Computed values

A (100) film of SnTe5 (about 11 Å thick, with S for the outermost Te) was studied in PBEsol, where its work function equals 5.73 eV. The (001) surface of SnGe2 (space group Imma) (12.0 Å film, hydrogen-capped) was studied in LDA, where its work function equals 4.38 eV. Within r2SCAN+D3(BJ)-ATM, the CuRuNb (110) surface (space group I4mm) (4.6 Å film) is found to have a work function of 4.66 eV. the PdWNb₆ (100) surface (space group I4/mmm) (6.9 Å film) was studied in HSE12, where its work function equals 4.35 eV. Within r2SCAN, a (10-11) film of VSn (about 8 Å thick) is found to have a work function of 4.51 eV. Within r2SCAN+SOC, the (11-20) surface of CaLaPd4Ga2 (space group P-6m2) (10.9 Å film) is found to have a work function of 3.58 eV. the Mo₂Hf₂C₃ (001) surface (space group C2/m) (15.6 Å film) was studied in rev-vdW-DF2, where its work function equals 3.82 eV. the SnPtRuSc (100) surface (space group I-4m2) (6.4 Å film) was studied in HSE06, where its work function equals 4.04 eV. Within PBEsol, the (11-20) surface of Rh3Cu (space group P-6m2) (5.3 Å film) is found to have a work function of 4.78 eV. The (010) surface of YbF3 (space group Pnma) (6.8 Å film) was studied in r2SCAN, where its work function equals 8.52 eV. the Nb₅Ti (100) surface (space group Cmmm) (4.6 Å film) was studied in r2SCAN+SOC, where its work function equals 4.44 eV. Within HSE06, the (101) surface of Co2ZnAl3 (space group P4/mmm) (10.9 Å film) (remark: doubtful) is found to have a work function of 4.05 eV. the Y₆Mg₂C (001) surface (space group C2/m) (5.7 Å film) was studied in PBEsol, where its work function equals 3.57 eV. Within PBEsol, the WTa₅ (010) surface (space group Cmmm) (13.8 Å film) is found to have a work function of 4.85 eV. Within r2SCAN+rVV10, the Ga₄Cr₂Sc (101) surface (space group I4/mmm) (7.8 Å film) (remark: doubtful) is found to have a work function of 4.79 eV. the Al₂CuNiLa (100) surface (space group P4/nmm) (4.2 Å film) was studied in rMS-RPBEl, where its work function equals 2.70 eV. The (10-11) surface of SnTe2 (space group P-3m1) (9.3 Å film) was studied in HSE06, where its work function equals 4.94 eV. The (110) surface of NiAgAl2 (space group P4/mmm) (10.2 Å film) was studied in TM, where its work function equals 4.66 eV. The (100) surface of Ir3Ni (space group I4/mmm) (3.7 Å film) was studied in r2SCAN, where its work function equals 5.55 eV. Within vdW-DF-C09, a (10-10) film of CaMgAu2 (about 9 Å thick (on the ordered crystal's own axes), with Pd for the outermost Au) is found to have a work function of 2.81 eV. Within r2SCAN+D3(BJ)+SOC, the eta-Sn₄Au (010) surface (space group Ccce) (17.6 Å film) is found to have a work function of 4.14 eV. A sheet of Zr3Se4Te2 (space group C2/m) (1 layer) was studied in LDA (remark: doubtful), where its work function equals 5.31 eV. Within r2SCAN+D3(BJ), a 2D form of PtVS₂Se₂ (space group C2/m) (1 layer) is found to have a work function of 5.68 eV. The (110) surface of Y2CuGa (space group Fm-3m) (7.4 Å film) was studied in optB88-vdW, where its work function equals 3.86 eV. the Ni₂Ir (001) surface (space group I4/mmm) (5.1 Å film) was studied in HSE12, where its work function equals 4.86 eV. The (110) surface of HfPdAgIn (space group F-43m) (7.0 Å film) was studied in r2SCAN, where its work function equals 4.36 eV. the SnAg₆Au₅ (001) surface (space group Immm) (18.4 Å film) was studied in r2SCAN, where its work function equals 4.50 eV. Within MS0, the ordered YGa₁.₅Al₁.₅ (0001) surface (space group R-3m) (9.3 Å film) is found to have a work function of 3.55 eV. the Rh₉TaPu₂ (0001) surface (space group P-3m1) (13.6 Å film) was studied in r2SCAN+D3(BJ)-ATM, where its work function equals 3.93 eV. The (110) surface of ZrPtPdIn (space group F-43m) (4.6 Å film) was studied in r2SCAN+SOC, where its work function equals 4.14 eV. the CuNiYLa (110) surface (space group Amm2) (8.5 Å film) was studied in r2SCAN-L, where its work function equals 2.51 eV. Within HISS, the Rh₂FeTi₃ (101) surface (space group P4/mmm) (5.6 Å film) is found to have a work function of 3.46 eV.